First-principles data

According to LAK, HfWMo2N4 (space group P2/m) has a density of states within about 0.2 eV of the Fermi level of 0.430 states/eV per atom. According to PBEsol, AlB2-type CaSi2 (space group P6/mmm) has a density of states within about 0.2 eV of the Fermi level of 0.523 states/eV per atom, an elastic constant C11 of 86.96 GPa, an elastic constant C12 of 97.78 GPa, an elastic constant C13 of 30.82 GPa, an elastic constant C33 of 81.84 GPa and an elastic constant C44 of 45.34 GPa. At the GFN1-xTB (tight binding) level, ordered Ge₂.₅Si₁.₅C (space group R3m, No. 160) ((0001) in-plane biaxial strain of -3%) shows a density of states within about 0.2 eV of the Fermi level of 0.208 states/eV per atom. At the r2SCAN level, ThLa (space group Pm-3m, No. 221) shows a density of states within about 0.2 eV of the Fermi level of 2.127 states/eV per atom and a mean Fermi velocity of 3.601 10⁵ m/s. At the LDA level, Ge2Au2Te5 (space group P-3m1) (-0.8% uniaxial strain along [1-100]) (remark: doubtful) shows a density of states within about 0.2 eV of the Fermi level of 0.396 states/eV per atom. At the PBEsol level, Hf₂WTi₂N₅ (space group Imm2, No. 44) shows a density of states within about 0.2 eV of the Fermi level of 0.474 states/eV per atom. According to PBE+D3, Ge₃C (space group P3m1, No. 156) (uniaxial strain ∥ [11-20]: -2.4%) has a density of states within about 0.2 eV of the Fermi level of 0.172 states/eV per atom. At the LDA level, CuO (space group P42/mmc) shows a density of states within about 0.2 eV of the Fermi level of 0.547 states/eV per atom and a mean Fermi velocity of 3.069 10⁵ m/s.